Computed values

Within r2SCAN, quasi-harmonic to first order, IrO2 [Pa-3] is found to have a direction-averaged linear expansion coefficient α_L(300 K) computed with the r2SCAN functional of 3.9 ppm/°C, an average linear thermal expansion coefficient from 300 to 1000 K calculated with r2SCAN of 5.1 ppm/°C, a thermodynamic Gruneisen parameter γ_th at T = 300 K from the r2SCAN meta-GGA of 1.20 and a thermal pressure coefficient αK_T at 300 K calculated with r²SCAN of 3.65 MPa/K. As measured, IrO2 (P42/mnm) has a linear thermal expansion coefficient of 1.7 10⁻⁶/K (along c, 300 K).